Simulation summary

harmonic transition-state theory on r²SCAN+rVV10//rev-vdW-DF2 predicts that the dissociation of adsorbed CH2NH into adsorbed CH2N and H on Ir(111) (remark: the same calculation in rev-vdW-DF2 missed its lab check on barriers) has a log10 of the forward rate constant in s⁻¹ (200 °C) of 2.0, a log10 of the forward rate constant in s⁻¹ (300 °C) of 4.1, a log10 of the forward rate constant in s⁻¹ (400 °C) of 5.5, a log10 of the backward rate constant in s⁻¹ (300 °C, per site at unit coverages) of 1.8 and a log10 of the reaction probability per collision from the gas (300 °C) of 0.0. harmonic transition-state theory on rev-vdW-DF2 predicts that the reaction Al(CH3CH(CH2)CH3)2* → Al(CH3CH(CH2)CH3)* + CH3CH(CH2)CH3* on Al-terminated RuAl(100) (remark: this method missed its lab check on barriers) has a log10 of the forward rate constant in s⁻¹ (200 °C) of 6.8, a log10 of the forward rate constant in s⁻¹ (300 °C) of 7.9, a log10 of the forward rate constant in s⁻¹ (400 °C) of 8.7 and a log10 of the backward rate constant in s⁻¹ (300 °C, per site at unit coverages) of 9.7. harmonic transition-state theory on r²SCAN+rVV10//rev-vdW-DF2 gives SiF3I(a) → SiF2I(a) + F(a) on the Si-terminated (10-12) face of TaSi2 (remark: the same calculation in rev-vdW-DF2 missed its lab check on barriers; a lower path, on which other bonds change too, may exist) a log10 of the forward rate constant in s⁻¹ (200 °C) of 3.6, a log10 of the forward rate constant in s⁻¹ (300 °C) of 5.1, a log10 of the forward rate constant in s⁻¹ (400 °C) of 6.2, a log10 of the backward rate constant in s⁻¹ (300 °C, per site at unit coverages) of 0.5 and a log10 of the reaction probability per collision from the gas (300 °C) of -8.2. harmonic transition-state theory on optB88-vdW//rev-vdW-DF2 gives the dissociation of adsorbed CNH into adsorbed CN and H on Ru(0001) (remark: the same calculation in rev-vdW-DF2 missed its lab check on barriers) a log10 of the forward rate constant in s⁻¹ (200 °C) of 5.4, a log10 of the forward rate constant in s⁻¹ (300 °C) of 6.8, a log10 of the forward rate constant in s⁻¹ (400 °C) of 7.9 and a log10 of the backward rate constant in s⁻¹ (300 °C, per site at unit coverages) of 4.0. harmonic transition-state theory on optB88-vdW//rev-vdW-DF2 gives the reaction MoO2Cl2* + Si* → MoO2Cl* + SiCl* on Si-terminated tetragonal MoSi2(112) precovered with 16.9 Si per nm² (1.24 nm² cell) (remark: the same calculation in rev-vdW-DF2 missed its lab check on clean surfaces' barriers; the surface itself rearranges; the layer rearranges into a lower form than its reference; the layer has a lower arrangement that the search missed; the barrier may be too low, as DFT didn't follow the whole path; DFT didn't follow the whole path; may be too fast, as any rise to the separated fragments isn't counted) a log10 of the forward rate constant in s⁻¹ (200 °C, per site at unit coverages) of 8.9, a log10 of the forward rate constant in s⁻¹ (300 °C, per site at unit coverages) of 9.4 and a log10 of the forward rate constant in s⁻¹ (400 °C, per site at unit coverages) of 9.7. harmonic transition-state theory on r²SCAN+rVV10//rev-vdW-DF2 predicts that H2* → 2 H* on N/Ti-terminated TiN(100) (remark: the same calculation in rev-vdW-DF2 missed its lab check on barriers) has a log10 of the forward rate constant in s⁻¹ (200 °C) of 3.1, a log10 of the forward rate constant in s⁻¹ (300 °C) of 4.5, a log10 of the forward rate constant in s⁻¹ (400 °C) of 5.5, a log10 of the backward rate constant in s⁻¹ (300 °C, per site at unit coverages) of 8.0 and a log10 of the reaction probability per collision from the gas (300 °C) of -8.2. harmonic transition-state theory on rev-vdW-DF2 gives the reaction Al(hfac)I* → AlI* + hfac* on Al-terminated θ-CuAl2(001) (hfac: hexafluoroacetylacetonate) (remark: this method missed its lab check on barriers; the saddle has no imaginary mode on a rigid slab) a log10 of the forward rate constant in s⁻¹ (200 °C) of 6.0, a log10 of the forward rate constant in s⁻¹ (300 °C) of 7.3 and a log10 of the forward rate constant in s⁻¹ (400 °C) of 8.3. harmonic transition-state theory on rev-vdW-DF2 predicts that the elementary step *Al(acac)(CH3)2 → *Al(CH3)2 + *acac on IrAl(110) (Al/Ir-terminated) (acac: acetylacetonate) (remark: this method missed its lab check on barriers; a bond is so stretched that an adsorbate may be little more than its pieces; the saddle has no imaginary mode on a rigid slab; the barrier may be far too high, as the path may not begin at the reactant's lowest pose; DFT didn't follow the whole path) has a log10 of the forward rate constant in s⁻¹ (200 °C) of 1.2, a log10 of the forward rate constant in s⁻¹ (300 °C) of 3.6 and a log10 of the forward rate constant in s⁻¹ (400 °C) of 5.2. harmonic transition-state theory on RPBE//rev-vdW-DF2 gives the reaction C2H5* + O* → C2H4* + OH* on Ni(111) a log10 of the forward rate constant in s⁻¹ (200 °C, per site at unit coverages) of 2.3, a log10 of the forward rate constant in s⁻¹ (300 °C, per site at unit coverages) of 4.2, a log10 of the forward rate constant in s⁻¹ (400 °C, per site at unit coverages) of 5.5 and a log10 of the backward rate constant in s⁻¹ (300 °C, per site at unit coverages) of 4.2. harmonic transition-state theory on optB88-vdW//rev-vdW-DF2 gives the dissociation of adsorbed Al(N(CH3)2)Cl2 into adsorbed AlCl2 and adsorbed N(CH3)2 on Al/Ni-terminated NiAl(110) (remark: the same calculation in rev-vdW-DF2 missed its lab check on barriers) a log10 of the forward rate constant in s⁻¹ (200 °C) of 3.9, a log10 of the forward rate constant in s⁻¹ (300 °C) of 5.7, a log10 of the forward rate constant in s⁻¹ (400 °C) of 6.9, a log10 of the backward rate constant in s⁻¹ (300 °C, per site at unit coverages) of 11.9 and a log10 of the reaction probability per collision from the gas (300 °C) of 0.0. harmonic transition-state theory on r²SCAN+rVV10//rev-vdW-DF2 gives SiBr2Cl(a) → SiBrCl(a) + Br(a) on the Si-terminated (10-12) face of NbSi2 (remark: the same calculation in rev-vdW-DF2 missed its lab check on barriers) a log10 of the forward rate constant in s⁻¹ (200 °C) of 10.9, a log10 of the forward rate constant in s⁻¹ (300 °C) of 11.2, a log10 of the forward rate constant in s⁻¹ (400 °C) of 11.4 and a log10 of the backward rate constant in s⁻¹ (300 °C, per site at unit coverages) of 6.4. harmonic transition-state theory on optB88-vdW//rev-vdW-DF2 predicts that the reaction Co(CH3C(CH2)CH3)(tmeda)Cl* → Co(tmeda)Cl* + CH3C(CH2)CH3* on Al/Co-terminated CoAl(110) (tmeda: tetramethylethylenediamine) (remark: the same calculation in rev-vdW-DF2 missed its lab check on barriers; a bond is so stretched that an adsorbate may be little more than its pieces; the barrier may be far too high, as the path may not begin at the reactant's lowest pose; no saddle, as the path falls straight to the products; further bonds break past the saddle) has a log10 of the forward rate constant in s⁻¹ (200 °C) of 9.1, a log10 of the forward rate constant in s⁻¹ (300 °C) of 9.6 and a log10 of the forward rate constant in s⁻¹ (400 °C) of 10.1. harmonic transition-state theory on r²SCAN+rVV10//rev-vdW-DF2 predicts that MoO2I2* + BH2* → MoO2I* + BH2I* on Mo(110) (remark: the same calculation in rev-vdW-DF2 missed its lab check on barriers; no saddle, and the path may rise further; a reactant or product has no intact minimum) has a log10 of the forward rate constant in s⁻¹ (200 °C, per site at unit coverages) of -5.6, a log10 of the forward rate constant in s⁻¹ (300 °C, per site at unit coverages) of -2.4 and a log10 of the forward rate constant in s⁻¹ (400 °C, per site at unit coverages) of -0.2. harmonic transition-state theory on r²SCAN+rVV10//rev-vdW-DF2 gives cyclo[CH(CH3)CH2CH2CH2CH2]_ads → cyclo[C(CH3)CH2CH2CH2CH2]_ads + H_ads at the platinum (111) surface (remark: the same calculation in rev-vdW-DF2 missed its lab check on barriers) a log10 of the forward rate constant in s⁻¹ (200 °C) of 5.8, a log10 of the forward rate constant in s⁻¹ (300 °C) of 7.0, a log10 of the forward rate constant in s⁻¹ (400 °C) of 7.8, a log10 of the backward rate constant in s⁻¹ (300 °C, per site at unit coverages) of 4.8 and a log10 of the reaction probability per collision from the gas (300 °C) of -1.1. harmonic transition-state theory on r²SCAN+rVV10//rev-vdW-DF2 gives the TiSi2(131) surface step TiF2(ad) → TiF(ad) + F(ad) (Strukturbericht C54, Si/Ti-terminated, cell edges a < b < c) (remark: the same calculation in rev-vdW-DF2 missed its lab check on barriers; the saddle has no imaginary mode on a rigid slab; the surface itself rearranges) a log10 of the forward rate constant in s⁻¹ (200 °C) of 1.1, a log10 of the forward rate constant in s⁻¹ (300 °C) of 3.2, a log10 of the forward rate constant in s⁻¹ (400 °C) of 4.6 and a log10 of the backward rate constant in s⁻¹ (300 °C, per site at unit coverages) of 11.1. harmonic transition-state theory on rev-vdW-DF2 predicts that the reaction H2* → 2 H* on Si-terminated HfSi(210) (axes b < c < a) (remark: this method missed its lab check on barriers) has a log10 of the forward rate constant in s⁻¹ (200 °C) of 7.4, a log10 of the forward rate constant in s⁻¹ (300 °C) of 8.3, a log10 of the forward rate constant in s⁻¹ (400 °C) of 8.9, a log10 of the backward rate constant in s⁻¹ (300 °C, per site at unit coverages) of 7.7 and a log10 of the reaction probability per collision from the gas (300 °C) of -3.3.